Crystal  Case  Functional  Remark  Result
amorphous HfO2 with 6.7 OH per nm²  reaction [CHO2]* + HfCp(NMe2)3 → NMe2* + [CHO2]Hf(C5H5)(NMe2)2* (HfCp(NMe2)3 = (cyclopentadienyl)tris(dimethylamido)hafnium) at a full inhibitor layer of HCOOH (bound by HCOOH + OH* → CHO2* + H2O; 6.7 per nm²), less one molecule per cell,, 1.19 nm² cell  ωB97M-V//r²SCAN+rVV10  not checked against measurements; one patch of a glass that a learned potential made  ΔEr for forming the adsorbed products from the non-interacting reactants -1.40 eV
CH2C(C)CH* → CH2CC* + CH* on Al-terminated RuAl(100)  -  r²SCAN+rVV10//rev-vdW-DF2  not checked against measurements  reaction energy at infinite separation of the adsorbed species 0.22 eV
elementary step *C2H2 → 2 *CH on the Ru/Si-terminated (110) facet of CsCl-structured RuSi  -  r²SCAN+rVV10//rev-vdW-DF2  not checked against measurements  reaction energy at infinite separation of the adsorbed species 0.54 eV
amorphous TiO2 with 4.1 OH per nm²  reaction O-H* + MoO2Cl2 → O-MoO2Cl* + HCl at a full inhibitor layer of trimethoxy(propyl)silane (bound by Si(nPr)(OMe)3 + H* → SiC5H13O2* + CH4O; 2.0 per nm²), 1.46 nm² cell  optB88-vdW//r²SCAN+rVV10  not checked against measurements; one patch of a glass that a learned potential made  ΔE_rxn (separated reactants → separated products) -0.38 eV
AlI* → Al* + I* on NiAl(110) (Al/Ni termination)  -  r²SCAN+rVV10//rev-vdW-DF2  this method puts whole depositions too far uphill  reaction energy at infinite separation of the adsorbed species 0.57 eV
reaction MoH2(Cp)* → MoH2* + (Cp)* on Mo(111)  -  r²SCAN+rVV10//rev-vdW-DF2  this method puts whole depositions too far uphill  reaction energy at infinite separation of the adsorbed species 0.07 eV
reaction Ru(EtCp)(dmpd)* + H* → Ru(dmpd)* + EtCpH* on Ru(0001)  EtCpH: 1-ethylcyclopentadiene, dmpd: 2,4-dimethylpentadienyl  rev-vdW-DF2  this method puts whole depositions too far uphill; an adsorbed state has a lower form, perhaps behind a barrier  reaction energy at infinite separation of the adsorbed species -1.75 eV
the reaction CH2CCH2* + O* → CH2CCH* + OH* on Ir(111)  -  r²SCAN+rVV10//rev-vdW-DF2  not checked against measurements  reaction energy at infinite separation of the adsorbed species 0.09 eV
amorphous SiO2 with 4.1 OH per nm²  reaction [C7H17NO2Si]H* + Hf(NMe2)4 → [C7H17NO2Si]Hf(NMe2)3* + HNMe2 (Hf(NMe2)4 = tetrakis(dimethylamido)hafnium) at a full inhibitor layer of (3-aminopropyl)triethoxysilane (bound by APTES + H* → SiC7H18NO2* + C2H6O; 1.4 per nm²), 1.45 nm² cell  optB88-vdW//r²SCAN+rVV10  not checked against measurements; one patch of a glass that a learned potential made; the slab has a lower form  ΔEr for forming the adsorbed products from the non-interacting reactants -1.26 eV; ΔE_rxn (separated reactants → separated products) -0.45 eV
CHCHCHCHCH(ads) → CHCHCHCH(ads) + CH(ads) on mixed-terminated (N/Ti) TiN(100)  -  RPBE//rev-vdW-DF2  not checked against measurements  reaction energy at infinite separation of the adsorbed species 1.10 eV
Si(001)-(2×1):Cl surface with SB steps of the rebonded type, bare only at the reaction site  reaction Cl* + H* → HCl(g) (recombinative desorption) at two neighbouring rebonded atoms at a step's foot (Si-Cl and Ge-H), slab model with a 4.73 nm² lateral cell  HSE06-D3(BJ)//r²SCAN+rVV10  not checked against measurements  reaction energy with products at infinite separation 2.82 eV; surface reaction energy excluding product desorption 2.30 eV; desorption energy of the gaseous product 0.53 eV
Cu(111) (clean surface)  reaction [C2H5O]* + Ru(EtCp)2 → EtCp* + [C2H5O]Ru(EtCp) (Ru(EtCp)2 = bis(ethylcyclopentadienyl)ruthenium) at a full inhibitor layer of ethanol (bound by EtOH → C2H5O* + ½ H2; 4.7 per nm²), less one molecule per cell,, 1.48 nm² of surface per supercell  optB88-vdW//r²SCAN+rVV10  not checked against measurements  ΔE_rxn (separated reactants → separated products) 1.96 eV
SiI3N(C(CH3)(NCH(CH3)2))(CH(CH3)2)* → SiI2N(C(CH3)(NCH(CH3)2))(CH(CH3)2)* + I* on Si-terminated NiSi2(111)  -  optB88-vdW//rev-vdW-DF2  not checked against measurements; a lower, chelated state may have been missed  reaction energy at infinite separation of the adsorbed species -1.55 eV
CNH* → NH* + C* on Al/Co-terminated CoAl(110)  -  r²SCAN+rVV10//rev-vdW-DF2  not checked against measurements; the slab's lower magnetic state isn't used  reaction energy at infinite separation of the adsorbed species -0.24 eV
wurtzite-type CoO(0001) surface with a bridging OH coverage of 5.7 nm⁻² (model of the native oxide of Co)  reaction O-H* + MoO2Cl2 → O-MoO2Cl* + HCl at a full inhibitor layer of acetic acid (bound by AcOH + OH* → C2H3O2* + H2O; 5.7 per nm²), less one molecule per cell,, 1.40 nm² of surface per supercell  HSE06-D3(BJ)//r²SCAN+rVV10  not checked against measurements  ΔEr for forming the adsorbed products from the non-interacting reactants -1.39 eV; ΔE_rxn (separated reactants → separated products) -0.97 eV
biaxially strained (+3.0%) clean Si(001)-(2×1)  reaction Al (second layer) + Si (top layer) → Al (top layer) + Si (second layer) (direct exchange between the top two layers; the two bonded atoms swap places directly, with no adatom or vacancy to help), slab model with a 2.51 nm² lateral cell  HSE06-D3(BJ)//r²SCAN+rVV10  not checked against measurements; a bare dimer is flat rather than buckled in some state; its electronic state is in doubt; on this stretched face a flat dimer may be lower  reaction energy -0.51 eV